{"formula": "gaseous ScHCl2", "xc": "PBE0-D3(BJ)", "Sc-H distance (centre to ligand) [Å]": 1.794, "Sc-Cl distance (centre to ligand) [Å]": 2.278, "intrinsic atomic orbital charge on the central Sc [e]": 1.31, "Bader charge on the central Sc [e]": 1.97}